Computed values

Ir6FeCr [P4/mmm, No. 123] by DFT-r2SCAN -> Cr 3d electron count per atom (filled states) 5.0, DOS-weighted average of E − E_F over occupied Cr 3d states -2.54 eV, Fe 3d electron count per atom (filled states) 6.5, DOS-weighted average of E − E_F over occupied Fe 3d states -3.56 eV, Ir 5d electron count per atom (filled states) 7.9, DOS-weighted average of E − E_F over occupied Ir 5d states -3.63 eV
RhAl2Li3O6 [C2/m, No. 12] by r2SCAN shifted to the HSE06 gap -> photon energy hν at the 1 per micron onset of direct absorption 4.65 eV, calculated absorption edge offset above E_g 0.21 eV, photon energy hν at the 10 per micron onset of direct absorption 4.85 eV, direct optical absorption coefficient α at λ = 589 nm 0.00 per μm, ideal solar conversion efficiency of a 0.5 micron thick PV cell without phonon-assisted absorption 0.0 %
ZnCdKCl5 [C2/c, No. 15] by r2SCAN+SOC -> spin splitting of the valence band 0.00 meV, VB spin-splitting coefficient α 0.00 eV Å, conduction-band spin splitting 0.00 meV, CB spin-splitting coefficient α 0.00 eV Å
IrRh6Fe2 [C2/m, No. 12], Ir-193 Mossbauer data by DFT-r2SCAN -> Ir isomer shift δ (vs. Ir metal) 0.69 mm/s
CaGa2GeO6 [C2/c] by DFT-r2SCAN -> magnitude of e²qQ/h at the Ga site 10.1 MHz, highest Ga NQR frequency 5.15 MHz, Ge-site V_zz -6.27 ×10²¹ V/m², EFG asymmetry (Ge) 0.39, magnitude of e²qQ/h at the Ge site 29.7 MHz, highest Ge NQR frequency 4.89 MHz
double perovskite OsTbBa2O6 by DFT-r2SCAN (remark: 4f levels left out) -> E above hull 0.0 meV atom⁻¹, ρ_calc 8.08 g/cm3, total magnetic moment μ_tot excluding 4f electrons 0.00 μB per formula unit, formation energy with SOC -2.764 eV per atom
AuGeSb [C2] by r2SCAN+rVV10 -> distance between nearest germanium atoms 2.48 Å, minimum Au–Ge interatomic distance 2.49 Å, minimum Ge–Sb interatomic distance 2.66 Å
BaNiSe2O8 [R-3, No. 148] by r2SCAN+U -> elastic modulus c11 121 GPa, elastic modulus c12 35.8 GPa, elastic modulus c13 36.7 GPa, elastic modulus c33 62.5 GPa, elastic modulus c44 38.0 GPa, elastic modulus c14 14.5 GPa
Au6SiBi2 [Fm-3m, No. 225] by DFT-r2SCAN -> calculated band gap including spin-orbit coupling 0.00 eV
TmAl3C3 [P63/mmc] by DFT-r2SCAN -> CBM effective mass 0.32 m₀
CaLaNi8C2 [P6/mmm] by DFT-r2SCAN -> DOS at E_F 0.65 per eV per atom
C8H13NO7 [P-1] by r2SCAN+rVV10 -> conduction-band density-of-states effective mass 8.3 m₀, electron effective density of states (Nc) at 300 K 6e+20 cm⁻³, energy separation between the two lowest conduction bands 0.10 eV, hole effective mass m_p* 8.3 m₀, DOS effective mass m*_DOS (holes) 9.9 m₀, valence band effective density of states N_v at 300 K 7.8e+20 cm⁻³